{"formula": "amorphous InGaZnO4 of low density (5.53 g/cm³)", "case": "O atom (bonded to 2 In and 1 Ga at 1.84 to 2.34 Å), defect-free, quenched sample 5", "xc": "DFT-r2SCAN", "remark": "such values missed their lab check; a learned potential made the glass", "¹⁷O C_Q [MHz]": 5.93, "quadrupolar asymmetry": 0.16}